r²SCAN gives hexagonal Dy5NiPb3 (P63/mcm, no. 193) an ε′(633 nm) of 2.4 and an imaginary part of the dielectric function at 633 nm of 16.

r2SCAN shifted to the HSE06 gap gives monoclinic Na3TbBi2S6 (C2/m, no. 12) a n(589 nm, E ⊥ ab) of 2.67, an a-axis refractive index at 589 nm of 2.95 and an index of refraction along b at a wavelength of 589 nm of 2.96.